Calculated properties

Task: estimate the DFT-PBEsol result for a (110)-oriented Fe<sub>8</sub>Si surface (space group No. 139) (10.3 Å thick film).
Answer: surface energy 3.31 J m-2